First-principles data

compound	symmetry	system	method	remark	result
α-PbO	P4/nmm	-1% biaxial strain in the (001) plane	PET-OMat-S+D3(BJ) (machine-learned potential)	-	elastic strain energy 1.461 meV/atom; mean in-plane stress σ_∥ (positive = tensile) -1.194 GPa
Hg2Cd2STe3	#6	+2.4% (100) biaxial strain, out-of-plane dimension fixed	PET-OMAD-S+D3(BJ) (machine-learned potential)	-	elastic strain energy 10.65 meV/atom; mean in-plane stress σ_∥ (positive = tensile) 2.185 GPa
CuAu-ordered InAgSe2	#115	-1.5% (110) biaxial strain	DFT (PBEsol)	-	elastic strain energy 1.547 meV/atom; mean in-plane stress σ_∥ (positive = tensile) -0.599 GPa
Mg7SiN6	Ibam	+0.8% biaxial strain in the (001) plane	DFT (PBE)	-	elastic strain energy 1.072 meV/atom; mean in-plane stress σ_∥ (positive = tensile) 1.922 GPa
Cu4InGa3O8	P-3m1	-1.5% biaxial strain in the (0001) plane	DFT (PBE)	-	elastic strain energy 4.280 meV/atom; mean in-plane stress σ_∥ (positive = tensile) -3.587 GPa
NbZrHf2O8	#115	+1.2% (001) biaxial strain	DFT (PBEsol)	-	elastic strain energy 5.484 meV/atom; mean in-plane stress σ_∥ (positive = tensile) 7.039 GPa
ZnMgO2	#156	+2% (0001) biaxial strain	PBEsol+D3	doubtful: it relaxed to a cell whose proportions differ from the given one's by over 8%	elastic strain energy -7.703 meV/atom; mean in-plane stress σ_∥ (positive = tensile) -12.57 GPa
2H-WSe2	-	+3% uniaxial deformation along [11-20], cell otherwise fixed	GFN1-xTB (tight binding)	-	elastic strain energy 8.865 meV/atom; uniaxial stress (+ tensile, − compressive) 4.794 GPa
CaCdO2	P4/mmm	+3.6% biaxial strain in the (001) plane, other dimensions held	DFT-LDA	-	elastic strain energy 29.86 meV/atom; mean in-plane stress σ_∥ (positive = tensile) 9.613 GPa
TaNbP2	Imm2	+3% biaxial strain in the (100) plane	DFT (PBEsol)	-	elastic strain energy 27.35 meV/atom; mean in-plane stress σ_∥ (positive = tensile) 9.325 GPa
SnSSe	-	atomically thin sheet, +1% in-plane biaxial strain	PET-OMat-S (machine-learned potential)	-	elastic strain energy 1.938 meV/atom; mean normal membrane stress (tension positive) 0.734 N/m
GeSSe	-	atomically thin sheet, +4% in-plane biaxial strain	PBE+D3(BJ)-ATM+SOC	-	elastic strain energy 33.64 meV/atom; mean normal membrane stress (tension positive) 3.432 N/m
Al3In2P2As3	#160	-1.5% (11-20) biaxial strain, out-of-plane dimension fixed	MACE-MPA-0 (machine-learned potential)	-	elastic strain energy 5.998 meV/atom; mean in-plane stress σ_∥ (positive = tensile) -2.699 GPa
PbAg4SrO4	#5	-3% (010) biaxial strain	MACE-MPA-0 (machine-learned potential)	-	elastic strain energy 7.883 meV/atom; mean in-plane stress σ_∥ (positive = tensile) -2.174 GPa
Mg2SiO4	#164	+3% (10-10) biaxial strain	PET-OMat-S+D3(BJ) (machine-learned potential)	-	elastic strain energy 15.14 meV/atom; mean in-plane stress σ_∥ (positive = tensile) 7.469 GPa
Ti2SrBaO6	#123	+1.2% (110) biaxial strain	rigid-ion Morse (force field)	-	elastic strain energy 2.418 meV/atom; mean in-plane stress σ_∥ (positive = tensile) 2.544 GPa
Al5YN6	#156	+4.5% (11-20) biaxial strain, out-of-plane dimension fixed	PET-OMat-S+D3(BJ) (machine-learned potential)	-	elastic strain energy 55.31 meV/atom; mean in-plane stress σ_∥ (positive = tensile) 15.80 GPa
orthorhombic ZnSiN2	-	-2% (010) biaxial strain	DFT (PBE)	-	elastic strain energy 10.60 meV/atom; mean in-plane stress σ_∥ (positive = tensile) -7.966 GPa
NiCo2Si6	#164	-1.2% (11-20) biaxial strain	GFN1-xTB (tight binding)	-	elastic strain energy 2.512 meV/atom; mean in-plane stress σ_∥ (positive = tensile) -2.485 GPa
BaNiSe2	R-3m	-1% biaxial strain in the (0001) plane	SevenNet-l3i5 (machine-learned potential)	-	elastic strain energy 1.087 meV/atom; mean in-plane stress σ_∥ (positive = tensile) -0.696 GPa
wurtzite ZnSe	-	+0.75% (0001) biaxial strain	DFT (PBE)	-	elastic strain energy 1.183 meV/atom; mean in-plane stress σ_∥ (positive = tensile) 0.992 GPa
Al2In2P3As	#160	-3.6% (0001) biaxial strain	SevenNet-0 (machine-learned potential)	-	elastic strain energy 24.79 meV/atom; mean in-plane stress σ_∥ (positive = tensile) -4.675 GPa
BN	P-6m2	-3% uniaxial strain along [11-20]	rev-vdW-DF2	-	elastic strain energy 22.22 meV/atom; uniaxial stress (+ tensile, − compressive) -27.14 GPa
CSi9	#8	uniaxial strain ∥ [001]: -2.4%	SevenNet-0 (machine-learned potential)	-	elastic strain energy 4.047 meV/atom; uniaxial stress (+ tensile, − compressive) -2.967 GPa